{"compound": "4H-carborundum", "space_group": "P6_3mc", "system": "pair made of a fluorine-on-carbon substitution and a carbon vacancy, C(k) and C(k) sites, total magnetization 0 μ_B (q = +1) and 1 μ_B (q = 0), metastable structure at q = +1", "method": "HISS", "remark": "one vibration describes it poorly; such barriers missed their lab check, and real ones can be far lower", "Marcus capture barrier (hole capture at charge 0) [eV]": 0.94}
{"compound": "rhodium silicide Rh2Si", "space_group": "Pnma", "system": "(100) cleavage, structure type: Co2Si, cell edges: b < a < c, plane spacing at cut: 0.72 Å, termination: Rh (both sides)", "method": "r2SCAN+rVV10 on r2SCAN geometries", "remark": "not checked against measurements", "relaxed work of separation (both faces together, in the 1×1 cell) [J/m²]": 5.23, "rigid work of separation (both faces together, unrelaxed) [J/m²]": 5.73, "peak traction (in rigid separation, estimated at r2SCAN's peak opening) [GPa]": 31.8}
{"compound": "pristine GaN(10-10)", "system": "B atom (in B2H6; bonded to 3 H, and to N of the surface) of reacted B2H6 (rearranged), coverage 1.01 × 10¹⁴ cm⁻²", "method": "r2SCAN ΔSCF on r2SCAN+rVV10 geometries", "remark": "its lab check passed, but had no case like this; other products may be lower", "core-level B 1s binding energy (from the vacuum level of the adsorbate-free surface, calibrated to one measured line) [eV]": 194.56}
{"compound": "AlN(10-10), with one OH on each top Al and one H on each top N", "system": "band of the rock of CH3 bonded to N (mixed with the antisymmetric N-C stretch of CH3 bonded to N; the 3rd highest in wavenumber of 3 such; 6 modes per cell) at the reacting site after the step O-H* + Hf(NMe2)4 → O-Hf(NMe2)3* + HNMe2, 0.9 nm² cell", "method": "PBEsol", "remark": "the product may have lower forms", "harmonic wavenumber (intensity-weighted mean) [cm-1]": 1041}
{"compound": "gas-phase ligand exchange Ir(acac)(cod) + Al(CH3)2Cl → Ir(cod)Cl + Al(acac)(CH3)2", "system": "acac: acetylacetonate, cod: 1,5-cyclooctadiene", "method": "PW6B95-D3(BJ)//ωB97X-D3(BJ)", "remark": "not checked against measurements; one step's saddle wasn't found in DFT", "transition-state enthalpy at 298 K (relative to the separated reactants, singlet path, step 2 of 2) [kJ/mol]": -91.1}
{"compound": "post-reactive complex for WH3(O)F + SiH4 → WH4(O) + SiH3F (ligand exchange, gas phase)", "system": "spin singlet", "method": "ωB97X-D3(BJ) (ωB97X-V for some structures)", "entropy at 298 K and 1 bar relative to the separated reactants [J/(mol K)]": -139.4}
{"compound": "As vacancy near the heterointerface of In0.5Al0.5As grown pseudomorphically on In0.5Ga0.5As(001)", "system": "in the In0.5Ga0.5As, 9.5 Å away from interface 2, site bonded to 2 gallium and 2 indium atoms", "method": "HSE06", "remark": "one site in one model", "net spin moment (charge state +3) [μB]": 0.00, "shortest distance across the vacancy, In-In (charge state +3) [Å]": 4.97}
{"compound": "zinc-blende ZnS", "space_group": "F-43m", "system": "molybdenum-on-zinc substitution", "method": "r2SCAN with HSE06 band edges", "remark": "such peaks were too low in GaN", "emission peak if radiative (hole capture at charge 0) [eV]": 1.66}
{"compound": "a-Sc2O3", "system": "one H2 molecule, energetically preferred site in one glass model, centered 2.11 Å from the nearest atom of the unperturbed network, closest approach H–O at 2.06 Å", "method": "rev-vdW-DF2 on r2SCAN+rVV10 geometries", "remark": "not checked against measurements; a learned potential made the glass; bonds of the glass change; for the intact gas, which may also react with the glass", "solution energy (from the free gas, negative if bound) [eV]": 0.20}
{"compound": "Cu (copper)", "space_group": "Fm-3m", "system": "Co impurity on the (100) surface, surface: vicinal (9 -1 1) (no reconstruction), step-edge direction: [011], terrace width: 11.4 Å, coverage: 1 Co per 7.6 Å of step, Co site: terrace adatom", "method": "RPBE on rescaled PBEsol geometries", "magnetic moment of Co [μB]": 1.9}
{"compound": "Ta 2-mer on clean Ge(100) reconstructed p(2×2) with buckled dimers", "system": "most stable structure found, including reactions with the surface", "method": "HSE06+D3(BJ)//r2SCAN+rVV10", "remark": "the same calculation in r2SCAN+rVV10 missed its lab check; may include a change of the surface itself; an atom lies within the surface; the lowest form lies wholly beneath the top layer; it reacts with the surface, and a lower structure may well be missing; the program warned about an electronic state", "binding energy per atom against isolated adatoms (positive if bound) [eV]": -0.16}
{"compound": "amorphous oxide with a metal composition of In:Ga:Zn = 1:3:6", "system": "O atom (bonded to 1 In, 1 Ga and 1 Zn; to 2 In, 1 Ga and 1 Zn without the defect; 1.81 Å from the defect) at an O vacancy holding two H (charge +2; as one H on metal and a hydroxyl; the missing O was bonded to 3 In and 1 Zn; nearest metals In at 2.2 Å, In at 2.4 Å, Zn at 2.5 Å, In at 3.1 Å and In at 3.2 Å)", "method": "r2SCAN", "remark": "not checked against measurements; a learned potential made the glass; without the cell's charged background, about 0.2 eV higher per unit of positive charge; with the core hole its sign may differ", "initial-state O 1s binding-energy shift (relative to its element's mean in the defect-free film) [eV]": 0.04, "initial-state O 1s binding-energy shift (relative to the same atom without the defect) [eV]": 0.09}
{"compound": "gaseous NbCl4(OiPr)", "system": "name: tetrachloro(isopropoxo)niobium", "method": "ωB97X-D3(BJ)", "shortest Nb-Cl distance (center to ligand) [Å]": 2.270, "longest Nb-Cl distance (center to ligand) [Å]": 2.332, "Nb-O distance [Å]": 1.822, "smallest Cl-Nb-Cl angle [degrees]": 86, "largest Cl-Nb-Cl angle [degrees]": 122, "smallest Cl-Nb-O angle [degrees]": 85}
{"compound": "ordered Hf0.5Zr0.5O2", "space_group": "Pc", "system": "interstitial nitrogen atom, total magnetic moment 0 μB for q = -1 and 1 μB for q = -2", "method": "HSE06", "remark": "one charge is never the lowest (negative U)", "transition level above valence band (-1/-2) [eV]": 4.23, "transition level below conduction band (-1/-2) [eV]": 1.39}
{"compound": "SiBr2I2 + HI → SiBrI3 + HBr (gas-phase protonolysis)", "method": "PW6B95-D3(BJ)//ωB97X-D3(BJ)", "reaction enthalpy at 298 K [kJ/mol]": 7.8}
{"compound": "amorphous InZnO_x (In/Zn = 1/2)", "system": "O atom (bonded to 2 In and 2 Zn; 3.24 Å from the defect) at an O vacancy holding one H (charge +1; as H on metal; the missing O was bonded to 4 Zn; nearest metals Zn at 1.9 Å, Zn at 1.9 Å, Zn at 2.0 Å, Zn at 2.5 Å and Zn at 3.5 Å)", "method": "r2SCAN", "remark": "such values missed their lab check; a learned potential made the glass; the sign means little, as η is near 1", "quadrupole coupling C_Q of ¹⁷O [MHz]": 1.74, "field-gradient asymmetry η": 0.96}
{"compound": "gas-phase dissociative ionization e⁻ + WCl5(NEt2) → WCl5⁺ + NEt2 + 2 e⁻", "method": "ωB97M-V//ωB97X-D3(BJ)", "remark": "not checked against measurements", "thermochemical threshold energy at 0 K [eV]": 10.74}
{"compound": "otherwise clean Si(001)-2×1 under +1.5% in-plane strain", "system": "reaction SiH2Cl* → SiH2* + Cl* (decomposition of an adsorbed fragment; the group's Cl moves to a surface Si atom that is three or more bonds from its site, and its Si atom bonds to a surface Si atom that is two bonds from its site) at the two atoms of one dimer (Si-SiH2Cl and Si-Cl), 2.44 nm² supercell", "method": "r2SCAN+rVV10", "remark": "the reference surface relaxed to a lower form", "zero-point correction to the activation barrier [eV]": -0.02}
{"compound": "HCO adsorbed on Ir(211) precovered with 1.6 (Cp) per nm²", "system": "1.82 nm² cell", "method": "rev-vdW-DF2", "remark": "this method missed its lab check on clean surfaces; the clean surface's cell may differ in width", "change in adsorption energy from the clean surface (positive if weaker) [eV]": 0.04}
{"compound": "(0001) face of wurtzite-structure ZnO after hydroxylation, carrying 5.6 OH bridges per nm²", "system": "surface Zn atom (bonded to 3 O, and to N of the adsorbate; 1.2 Å below the adsorbate-free surface's top heavy atom) beside the adsorbed product of the step O-SnMe(NMe2)2* + H2O → O-SnMe(NMe2)(OH)* + HNMe2 (earlier: SnMe(NMe2)3 binds at O-H and loses NMe2 as HNMe2), coverage 0.92 × 10¹⁴ cm⁻²", "method": "r2SCAN+rVV10", "remark": "the slab has an unscreened polarization field; the product may have lower forms", "shortest bond length Zn-O [Å]": 1.97, "longest bond length Zn-O [Å]": 1.99, "bond length Zn-N (to the adsorbate) [Å]": 2.06}
{"compound": "reaction Ti(N(CH3)2)3(Cp)* → Ti(N(CH3)2)3* + (Cp)* on Si-terminated C54-TiSi2(111) precovered with 4.4 I per nm²", "system": "supercell area of 1.82 nm²", "method": "RPBE//rev-vdW-DF2", "remark": "the layer rearranges into a higher form than its reference, and a lower one may exist; only an estimate, as no saddle converged; it binds differently on the clean surface", "energy of the transition state less that on the clean surface, both relative to the gas [eV]": 1.74}
{"compound": "shorted Hf0.5Zr0.5O2-based FeCAP (Pca21 phase, (111) orientation) with Pt(111) electrodes", "system": "6 cation planes thick, ordered alloy, fcc Pt strained to fit the film, abrupt single-domain model, polarization counted from cubic fluorite, with 1 O added for each outermost cation at its top interface, polarized toward the top interface", "method": "r2SCAN+rVV10", "remark": "not checked against measurements; an electrode reconstructed", "out-of-plane polarization in the film's middle as a share of the bulk's [%]": 125}
{"compound": "association complex formed by MoBr4 and SiCl4 in the gas phase before they exchange ligands to yield MoBr3Cl and SiBrCl3", "system": "in the S = 1 spin state", "method": "ωB97X-D3(BJ)", "Si-Br distance (bond that the reaction forms) [Å]": 3.99, "Si-Br Mayer bond order (bond that the reaction forms)": 0.00}
{"compound": "H at an O vacancy near the interface of amorphous Al2O3 with SnO(001)", "system": "1.1 Å into the a-Al2O3 from interface 1", "method": "HISS", "remark": "one site in one model; a nearby site is lower; a lower state of another sort isn't counted; not checked against measurements", "binding energy (positive if bound) relative to a free H atom (charge +1 before and after) [eV]": 4.02, "binding energy (positive if bound) relative to a free H atom (Fermi level at the VBM of SnO) [eV]": 3.42, "binding energy (positive if bound) relative to a free H atom (Fermi level at mid-gap of SnO) [eV]": 3.22, "binding energy (positive if bound) relative to a free H atom (Fermi level at the CBM of SnO) [eV]": 3.02}
{"compound": "bare α-quartz SiO2(0001), closed by siloxane bridges", "system": "C atom (bonded to H, O and 2 C) of intact adsorbed AlMe2(OiPr), coverage 0.70 per nm²", "method": "r2SCAN ΔSCF on r2SCAN+rVV10 geometries", "remark": "its lab check passed, but had no case like this", "core-level C 1s binding energy (from the vacuum level of the adsorbate-free surface, calibrated to one measured line) [eV]": 292.25}
{"compound": "monoclinic HfO2", "space_group": "P21/c", "system": "Sn on Hf's site next to interstitial H, net spin 1 μB at charge -2 and 0 μB at charge -3", "method": "HSE06", "remark": "one charge is never the lowest (negative U); the pair isn't bound at some charges; such energies were too low in their lab check", "vertical emission energy if radiative (electron capture at charge -2) [eV]": 0.16, "vertical photoionization energy (electron release from charge -3) [eV]": 2.58}
{"compound": "C on O's site with added H near the interface of amorphous HfO2 on amorphous InGaZn4O7", "system": "6.2 Å into the amorphous InGaZn4O7 from interface 1", "method": "HSE06", "remark": "one site in one model; includes a wider rearrangement of the stack; an unsure charge correction; not checked against measurements", "binding energy (positive if bound) relative to interstitial H 5.8 Å into the amorphous InGaZn4O7 (Fermi level at the VBM of amorphous InGaZn4O7) [eV]": 0.27, "binding energy (positive if bound) relative to interstitial H 5.8 Å into the amorphous InGaZn4O7 (Fermi level at mid-gap of amorphous InGaZn4O7) [eV]": 0.27, "binding energy (positive if bound) relative to interstitial H 5.8 Å into the amorphous InGaZn4O7 (Fermi level at the CBM of amorphous InGaZn4O7) [eV]": 0.27}
{"compound": "amorphous oxide with a metal composition of In:Ga:Zn = 1:1:2", "system": "O atom (bonded to 1 In, 1 Ga and 1 Zn; 2.66 Å from the defect) at an O vacancy with one H 4.3 Å away (charge -1; as H on metal; the missing O was bonded to 2 In and 2 Zn; the metals nearest to the vacant site are In at 1.7 Å, Zn at 1.9 Å, Zn at 2.0 Å, Zn at 2.6 Å and Zn at 3.3 Å)", "method": "HSE06 on r2SCAN geometries", "remark": "such values missed their lab check; a learned potential made the glass; it may ionize in a larger cell; metals trap two of the electrons, and in HSE06 such forms are almost never as stable as charge +1; includes a lasting rearrangement of the glass", "quadrupole coupling C_Q of ¹⁷O [MHz]": 5.00}
{"compound": "bilayer of GaSe-type GaInSe2 (Se-Ga-In-Se from the bottom) on SnSe2 in AbC CaaC stacking", "system": "stacking written from the bottom layer up, anion sites capitalized, lattice mismatch fully accommodated by strain", "method": "rev-vdW-DF2", "remark": "not checked against measurements", "electrostatic potential step (vacuum above minus below) [mV]": -156.7}
{"compound": "the transition state of the gas-phase ligand exchange WOF4 + SiH2Cl2 → WH(O)F3 + SiHCl2F", "system": "singlet path", "method": "ωB97X-V", "W-F distance (breaking bond) [Å]": 2.09, "W-F Mayer bond order (breaking bond)": 0.42, "Si-H distance (breaking bond) [Å]": 1.62, "Si-H Mayer bond order (breaking bond)": 0.55, "W-H distance (forming bond) [Å]": 1.91, "W-H Mayer bond order (forming bond)": 0.38}
{"compound": "IrSi (iridium monosilicide)", "space_group": "Pnma", "system": "Ar bound to the Ir vacancy, V_Ir-trapped Ar, 1 Ir/5 Si coordination, host Si relaxed away from lattice sites, V_Ir formation counted, referenced to Ar(g) and pure Ir", "method": "r2SCAN", "remark": "not checked against measurements", "solution energy (without zero-point energy) [eV]": 7.74, "solution energy (with zero-point energy) [eV]": 7.79}
{"compound": "SiH2Cl2* → SiHCl2* + H* on F-precovered, Si-terminated Mo3Si(110) (14.8 F/nm²)", "system": "supercell area of 1.35 nm²", "method": "RPBE//rev-vdW-DF2", "remark": "not checked against measurements; the surface itself rearranges; the layer rearranges into a lower form than its reference; it may split as it lands; the layer rearranges into a higher form than its reference, and a lower one may exist; the layer has a lower arrangement that the search missed; may include a further rebuilding of the surface", "reaction energy (each species adsorbed separately) [eV]": 1.08}